First-principles data

Sn at the Σ11 (332)[1-10] symmetric tilt grain boundary in bcc Mo, on the Mo site under the strongest compression, 1 solute/0.93 nm² / r2SCAN (remark: this method missed its lab check) / impurity segregation energy with respect to the substitutional position in bulk Mo (negative = attractive): 0.28 eV